Calculated properties

Formula	Space group	Case	Method	Remark	Result
gaseous SFBr	-	name: bromofluorosulfur	binary-encounter-Bethe (BEB) theory on Hartree-Fock orbitals with an ωB97M-V threshold	this method missed its lab check	peak total electron-impact ionization cross section 7.78 Å²
MoSi₂	I4/mmm	cobalt impurity atoms dissolved, rich limits set by the pure elements or spontaneous vacancies, ignoring other compounds	RPBE on r²SCAN geometries	the same calculation in r2SCAN missed its lab check; may not be converged with the cell's size; this route is in doubt	equilibrium activation energy of diffusion by Mo vacancies, from its most stable site (Mo-rich) 9.63 eV; equilibrium activation energy of diffusion by Si vacancies, from its most stable site (Mo-rich) 2.00 eV; equilibrium activation energy of diffusion by Mo vacancies, from its most stable site (Si-rich) 7.74 eV; equilibrium activation energy of diffusion by Si vacancies, from its most stable site (Si-rich) 4.25 eV
PdCu	Pm3̄m	in tension along [100], other stresses relaxed	DFT (r2SCAN)	past the first instability in r2SCAN	volume change (at 3.1% tensile strain) 0.3 %; volume change (at 3.8% tensile strain) 0.3 %; volume change (at 4.4% tensile strain) 0.4 %; volume change (at 5% tensile strain) 0.4 %; volume change (at 5.6% tensile strain) 0.4 %; volume change (at 6.2% tensile strain) 0.5 %
reaction Al(acac)I* → AlI* + acac* on Al-terminated NiAl(100)	-	acac: acetylacetonate	rev-vdW-DF2	this method puts whole depositions too far uphill	reaction energy (each species adsorbed separately) 0.03 eV
gallium silicate model compound Si(OH)₃-OGa(OH)₂(H₂O) undergoing Si–O cleavage by HF combined with H₃O⁺ in aqueous medium	-	3 further explicit waters, etchant at 1 mol/L, its parts already together, associative path	PBE0-D3(BJ)/SMD//B3LYP-D4	this method missed its lab check; the change with temperature is unreliable; the metal has fewer neighbors than in many solids, so may react far more easily than its film; the metal may hold too few waters; forms with a further bridge, which can be much lower, were left out	log10 of the Eyring rate per bond in s⁻¹ (80 °C, 1 mol/L of preassociated etchant) 5.1
amorphous phase of In-Ga-Zn-O with 4:1:1 cation stoichiometry	-	Zn atom (with a share of the trapped electrons; neighbours O at 1.98, 2.04 and 2.05 Å; nearest metal Ga at 2.44 Å; 3.76 Å from the defect) at interstitial H (charge -1; as a hydroxyl; nearest metals Zn at 2.4 Å, In at 2.7 Å, In at 3.1 Å, Ga at 3.1 Å and Ga at 3.2 Å)	DFT (r2SCAN)	not checked against measurements; a learned potential made the glass; it may ionize in a larger cell; metals trap two of the electrons, and in HSE06 such forms are almost never as stable as charge +1; includes a lasting rearrangement of the glass; without the cell's charged background, about 0.2 eV higher per unit of positive charge; with the core hole its sign may differ	initial-state Zn 1s binding-energy shift (relative to its element's mean in the defect-free film) 0.49 eV; initial-state Zn 1s binding-energy shift (relative to the same atom without the defect) 0.69 eV
surface reaction BI₃_ads → BI₂_ads + I_ads on single-crystal Mo(110)	-	-	harmonic transition-state theory on RPBE//rev-vdW-DF2	no saddle, as the path falls straight to the products; a reactant or product has no intact minimum; further bonds break past the saddle	log10 of the forward rate constant in s⁻¹ (200 °C) 12.4; log10 of the forward rate constant in s⁻¹ (300 °C) 12.5; log10 of the forward rate constant in s⁻¹ (400 °C) 12.6; log10 of the reaction probability per collision from the gas (300 °C) -1.4
Si2N2O	Cmc21	P on Si's site next to P on Si's site, charge +1, spin 1/2, about C1 symmetry, nucleus: Si with 1 O at 1.61 Å and 3 N at 1.71 to 1.75 Å, 3.01 Å from the atom with the most spin	PBEsol on HSE06 geometries	this charge is never the stable one	net spin on the atom (in its Voronoi cell) 0.011 electrons
a-Hf₂Si₂O₅N₂	-	reaction Hf-N + H2 → Hf-H + H-N of one molecule with one Hf-N bond, at one 2.41 Å bond picked as typical, with the attacked Hf bonded to 5 O and 3 N, and the leaving N to 2 Si and 2 Hf at angles of 90°, 97° and 129° to the bond	r²SCAN+rVV10	not checked against measurements; a learned potential made the glass; the search is unsure in glasses with a metal	energy of the molecule beside the bond before it reacts (relative to the free gas and the empty glass) 0.44 eV
interstitial H in amorphous In-Ga-Zn oxide (In:Ga:Zn = 1:4:1)	-	174-atom sample no. 3, Fermi level at the conduction band minimum, against ½H2	DD-PBE0	a learned potential made the glass; not checked against measurements	formation energy at the most stable site (charge +1) 0.05 eV
amorphous phase of In-Ga-Zn-O with 1:1:2 cation stoichiometry	-	Zn atom (bonded to 4 O; 3.72 Å from the defect) at an O vacancy (charge +2; the missing O was bonded to 1 Ga and 3 Zn; nearest metals Zn at 2.2 Å, Zn at 2.3 Å, Zn at 2.3 Å, Ga at 2.7 Å and Zn at 3.2 Å)	DFT (r2SCAN)	such values missed their lab check; a learned potential made the glass	quadrupole coupling C_Q of ⁶⁷Zn 12.3 MHz; field-gradient asymmetry η 0.69
hydroxylated α-Al2O3(0001), with 15.3 bridging OH per nm²	-	gain peak (mostly the bend of CH bonded to two C and Ru) in the infrared difference spectrum (after less before, reacting groups only, field normal to the surface, 20 cm-1 line width) of the step Ru(chd)(CO)3 → Ru(chd)(CO)2* + CO (chd = 1,3-cyclohexadiene), 1.4 nm² cell	r²SCAN+rVV10	such values missed their lab check in r2SCAN+rVV10; the product may have lower forms	harmonic wavenumber 1419 cm-1